DFT-LDA gives cubic ZrB a DOS near EF (about ±0.2 eV) of 0.571 states/eV per atom, a mean Fermi velocity ⟨vF⟩ of 6.501 10⁵ m/s, a Drude ħω_p (rms average over x, y and z) of 6.852 eV and a bulk resistivity × MFP, directional mean of 7.108 10⁻¹⁶ Ω m².